Simulation summary

pristine W(110), H2 adsorbed on a full inhibitor layer of aniline (bound by aniline → C6H6N* + ½ H2; 2.7 per nm²), 1.48 nm² cell by rev-vdW-DF2//r2SCAN+rVV10 (remark: r2SCAN+rVV10 missed its lab check on layers' densities and losses) => molecular adsorption energy (negative if bound) -0.07 eV
bare Ru(0001), reaction C4H11O3Si* + H2O → Si(nBu)(OH)3 + OH* at a full inhibitor layer of butyltrihydroxysilane (bound by Si(nBu)(OH)3 → SiC4H11O3* + ½ H2; 5.1 per nm²), 1.57 nm² cell, gas at 10 Pa by transition-state theory on optB88-vdW//r2SCAN+rVV10 (remark: r2SCAN+rVV10 missed its lab check on layers' densities and losses; a lower path may exist; an upper limit) => log10 of the reaction probability per collision (250 °C) -9.6
Si(100) (2×1) reconstructed surface with every dimer atom capped by one H, H2 adsorbed on a full inhibitor layer of butylphosphonic acid (bound by BuPO3H2 + H* → PC4H10O3* + H2; 5.1 per nm²), 1.18 nm² cell, gas at 10 Pa by transition-state theory on rev-vdW-DF2//r2SCAN+rVV10 (remark: r2SCAN+rVV10 missed its lab check on layers' densities and losses) => log10 of the equilibrium fractional coverage by the intact molecule, ignoring reactions (250 °C) -7.1
bare Cu(111), reaction Ru(tmm)(CO)3 → Ru(tmm)(CO)2* + CO* (Ru(tmm)(CO)3 = tricarbonyl(trimethylenemethane)ruthenium) at a full inhibitor layer of 1-hexene (bound by BuCHCH2 → C6H11* + ½ H2; 2.7 per nm²), 1.48 nm² cell by rev-vdW-DF2//r2SCAN+rVV10 (remark: not checked against measurements; the inhibitors move aside, over an unknown barrier) => reaction energy (from the separated reactants to the adsorbed products) -0.03 eV
TiN (100), bare, reaction C8H10N* + H2 → PhNMe2 + H* at a full inhibitor layer of N,N-dimethylaniline (bound by PhNMe2 → C8H10N* + ½ H2; 2.2 per nm²), 1.78 nm² cell, gas at 10 Pa by transition-state theory on r2SCAN+rVV10 (remark: this method missed its lab check on layers' densities and losses) => Arrhenius activation energy of the reaction from the adsorbed state (250 °C) 0.64 eV, log10 of the prefactor of the reaction from the adsorbed state in s⁻¹ (250 °C) 9.9, log10 of the rate constant of the reaction from the adsorbed state in s⁻¹ (250 °C) 3.8, log10 of the reverse rate constant in s⁻¹ (250 °C) 5.2, Arrhenius activation energy of desorption of the gaseous product (250 °C) 1.44 eV, log10 of the prefactor of desorption of the gaseous product in s⁻¹ (250 °C) 19.2
low-cristobalite SiO2(101) carrying 4.9 Si-H moieties per nm², reaction Si-H* + Hf(NEtMe)4 → Si-Hf(NEtMe)3* + HNEtMe (Hf(NEtMe)4 = tetrakis(ethylmethylamido)hafnium), 1.63 nm² cell by ωB97M-V//r2SCAN+rVV10 (remark: not checked against measurements) => reaction energy (from the separated reactants to the adsorbed products) -0.01 eV, reaction energy (from the separated reactants to the separated products) 0.41 eV, desorption energy of the gaseous product 0.42 eV
a-Si3N4 surface bearing 4.3 NH2 groups and 4.3 NH groups per nm², reaction N-H* + Ir(acac)3 → N-Ir(acac)2* + Hacac (Ir(acac)3 = tris(acetylacetonato)iridium), 2.33 nm² cell, gas at 10 Pa by transition-state theory on ωB97M-V//r2SCAN+rVV10 (remark: r2SCAN+rVV10 missed its lab check on sticking probabilities; its edge-sharing tetrahedra may be unusually reactive; one patch of a glass that a learned potential made; the slab has a lower form) => Arrhenius activation energy of the reaction from the adsorbed state (250 °C) 1.73 eV, log10 of the rate constant of the reaction from the adsorbed state in s⁻¹ (250 °C) -4.6, log10 of the reverse rate constant in s⁻¹ (250 °C) 4.8, log10 of the reaction probability per collision (250 °C) -13.5
bare amorphous HfO2, reaction [C2H6N]* + Ru(tmm)(CO)3 → [C2H6N]Ru(tmm)(CO)2* + CO (Ru(tmm)(CO)3 = tricarbonyl(trimethylenemethane)ruthenium) at a full inhibitor layer of (dimethylamino)trimethylsilane (bound by SiMe3(NMe2) → SiC3H9* + C2H6N*; 0.8 per nm²), 1.19 nm² cell, gas at 10 Pa by transition-state theory on optB88-vdW//r2SCAN+rVV10 (remark: not checked against measurements; an unconfirmed saddle; one patch of a glass that a learned potential made; with estimated vibrations) => log10 of the rate constant of the reaction from the adsorbed state in s⁻¹ (250 °C) -9.6
pristine Co(0001), reaction [C4H9O3P]H* + Hf(NMe2)4 → [C4H9O3P]Hf(NMe2)3* + HNMe2 (Hf(NMe2)4 = tetrakis(dimethylamido)hafnium) at a full inhibitor layer of butylphosphonic acid (bound by BuPO3H2 → PC4H10O3* + ½ H2; 5.4 per nm²), less one molecule per cell,, 1.47 nm² cell, gas at 10 Pa by transition-state theory on rev-vdW-DF2//r2SCAN+rVV10 (remark: not checked against measurements; an unconfirmed saddle; with estimated vibrations) => log10 of the net rate per site in s⁻¹, ignoring competing reactions (150 °C) -23.6, log10 of the net rate per site in s⁻¹, ignoring competing reactions (250 °C) -20.0, log10 of the net rate per site in s⁻¹, ignoring competing reactions (350 °C) -17.6
RuO2 (110), bare, reaction HfCl4 → HfCl3* + Cl* at a full inhibitor layer of aniline (bound by aniline → C6H6N* + H*; 1.7 per nm²), 1.18 nm² cell by optB88-vdW//r2SCAN+rVV10 (remark: not checked against measurements; an unconfirmed saddle; its electronic state is in doubt; r2SCAN+rVV10's magnetism here may be an artefact; the inhibitors move aside, over an unknown barrier) => transition-state energy (relative to the separated reactants) -2.85 eV, activation barrier (from the adsorbed state) 0.00 eV, shift of the transition-state energy by the inhibitor (inhibited less uninhibited surface, each at its best site) 0.31 eV
pristine Ta(110), reaction HfCl4 → HfCl3* + Cl* at a full inhibitor layer of aniline (bound by aniline → C6H6N* + ½ H2; 2.4 per nm²), 1.23 nm² cell, gas at 10 Pa by transition-state theory on optB88-vdW//r2SCAN+rVV10 (remark: not checked against measurements; an unconfirmed saddle; the product can fall back, so it assumes a further step that takes 1 s; with estimated vibrations) => log10 of the net rate per site in s⁻¹, ignoring competing reactions (150 °C) -6.2, log10 of the net rate per site in s⁻¹, ignoring competing reactions (250 °C) -7.5, log10 of the net rate per site in s⁻¹, ignoring competing reactions (350 °C) -8.4
Si0.5Ge0.5(100) surface in which each Si–Ge dimer has OH on Si and H on Ge, with the OH alternating between the two sides of the row, reaction O-[C3H9Si]* + Ru(EtCp)2 → O-Ru(EtCp)* + [C3H9Si]EtCp (Ru(EtCp)2 = bis(ethylcyclopentadienyl)ruthenium) at a full inhibitor layer of (dimethylamino)trimethylsilane (bound by SiMe3(NMe2) + H* → SiC3H9* + C2H7N; 3.3 per nm²), 1.22 nm² cell, gas at 10 Pa by transition-state theory on HSE06-D3(BJ)//r2SCAN+rVV10 (remark: not checked against measurements; from a constrained structure, not a true saddle; one random arrangement of the alloy; the final products' energy is unknown; with estimated vibrations) => log10 of the net rate per site in s⁻¹, ignoring competing reactions (150 °C) -77.6, log10 of the net rate per site in s⁻¹, ignoring competing reactions (250 °C) -62.9, log10 of the net rate per site in s⁻¹, ignoring competing reactions (350 °C) -53.0
hydroxylated ZrO2(-111) in the monoclinic phase, with 4.5 bridging OH/nm², reaction MoCl5 → MoCl4* + Cl* at a full inhibitor layer of acetylacetone (enol) (bound by Hacac + OH* → C5H7O2* + H2O; 3.0 per nm²), 1.33 nm² cell by rev-vdW-DF2//r2SCAN+rVV10 (remark: not checked against measurements; the inhibitors move aside, over an unknown barrier; the top may be a constrained point on the way into the layer) => transition-state energy (relative to the separated reactants) 1.21 eV, shift of the transition-state energy by the inhibitor (inhibited less uninhibited surface, each at its best site) 3.69 eV
amorphous Al2O3 with 7.2 OH per nm², reaction O-H* + MoO2(acac)2 → O-MoO2(acac)* + Hacac (MoO2(acac)2 = bis(acetylacetonato)dioxomolybdenum) at a full inhibitor layer of acetylacetone (enol) (bound by Hacac + OH* → C5H7O2* + H2O; 3.6 per nm²), 1.11 nm² cell by r2SCAN+rVV10 (remark: not checked against measurements; crowded by its periodic images; one patch of a glass that a learned potential made; the slab has a lower form) => activation barrier (from the adsorbed state) 2.38 eV
pristine Rh(111), MoO2Cl2 adsorbed, 0.99 nm² cell by r2SCAN+rVV10 (remark: r2SCAN+rVV10's magnetism here may be an artefact) => molecular adsorption energy (negative if bound) -2.31 eV
OH-terminated a-MoO3 (4.1 OH/nm²) as a model for molybdenum native oxide, MoO2Cl2 adsorbed on a full inhibitor layer of ethanol (bound by EtOH + OH* → C2H5O* + H2O; 3.4 per nm²), less one molecule per cell,, 1.46 nm² cell by ωB97M-V//r2SCAN+rVV10 (remark: not checked against measurements; one patch of a glass that a learned potential made) => molecular adsorption energy (negative if bound) -0.72 eV
Ge(100) (2×1) reconstructed surface with every dimer atom capped by one H, reaction Ge-H* + MoO2Cl2 → Ge-MoO2Cl* + HCl, 1.28 nm² cell by rev-vdW-DF2//r2SCAN+rVV10 (remark: r2SCAN+rVV10 missed its lab check on barriers) => activation barrier (from the adsorbed state) 1.05 eV, transition-state energy (relative to the separated reactants) 0.67 eV
bare CoSi2(111), ending in a Si-Co-Si trilayer, reaction MoCl5 → MoCl4* + Cl* at a full inhibitor layer of (dimethylamino)trimethylsilane (bound by SiMe3(NMe2) → SiC5H14N* + H*; 2.7 per nm²), less one molecule per cell,, 1.10 nm² cell, gas at 10 Pa by transition-state theory on rev-vdW-DF2//r2SCAN+rVV10 (remark: not checked against measurements; from a constrained structure, not a true saddle; the adsorbed precursor is ionized, so this holds only at about one per cell; with estimated vibrations) => log10 of the forward rate per site in s⁻¹, ignoring the reverse reaction (400 °C) 4.1
model of the native oxide film on cobalt, wurtzite CoO(0001) with bridging OH at a surface density of 5.7 nm⁻², MoO2Cl2 adsorbed on a full inhibitor layer of 3-hexyne (bound by hexyne + H* → C6H11*; 2.8 per nm²), 1.40 nm² cell by r2SCAN+rVV10 => shortest distance from the molecule's Mo to an inhibitor's H 3.16 Å, height of the precursor's Mo above the undisturbed layer's top heavy atom 1.4 Å, net Bader charge of the adsorbed molecule -0.22 e